First-principles data

crystal; case; method; remark; quadrupole coupling C_Q of ¹⁷O [MHz]; field-gradient asymmetry η
a-InGaZnO4 obtained at a quenching rate of 3 K ps⁻¹; "O atom (bonded to 2 In, 1 Ga and 1 Zn; 3.76 Å from the defect) at interstitial H (charge -1; as a hydroxyl; nearest metals Zn at 2.3 Å, Ga at 2.3 Å, In at 2.5 Å, Ga at 2.8 Å and In at 2.8 Å)"; r2SCAN; "such values missed their lab check; a learned potential made the glass; it may ionize in a larger cell; metals trap two of the electrons, and in HSE06 such forms are almost never as stable as charge +1"; 1.73; 0.66